Computed values

| Compound | Space group | Case | Functional | Class margin from G₀W₀ quasiparticle energies [eV] | E$_{inv}$ (G0W0, negative for inverted bands) [eV] |
|---|---|---|---|---|---|
| Co3Ge7 | Im-3m | start: HSE06 | G0W0 from HSE06 with spin-orbit coupling | 0.09 | 0.09 |
| GeS | C2/m | start: HSE06 | G0W0 from HSE06 with spin-orbit coupling | 0.60 | 0.60 |
| SrSn2Sb2 | R-3m | start: HSE06 | G0W0 from HSE06 with spin-orbit coupling | 0.00 | 0.00 |
| Ge$_{2}$S$_{2}$Sr | P$\bar{3}$m1 | start: HSE06 | G0W0 from HSE06 with spin-orbit coupling | 0.16 | -0.19 |
| zinc-blende Sn$_{0.5}$Ge$_{0.5}$ | - | start: HSE06 | G0W0 from HSE06 with spin-orbit coupling | 0.11 | -0.11 |
| In$_{2}$Te$_{3}$ | P$\bar{3}$m1 | start: HSE06 | G0W0 from HSE06 with spin-orbit coupling | 0.71 | 0.71 |
| chalcopyrite GeSb$_{2}$Zn | I$\bar{4}$2d | start: HSE06 | G0W0 from HSE06 with spin-orbit coupling | 0.46 | 0.46 |
| Pb$_{2}$Te$_{3}$Tl$_{2}$ | R$\bar{3}$m | start: HSE06 | G0W0 from HSE06 with spin-orbit coupling | 0.36 | 0.36 |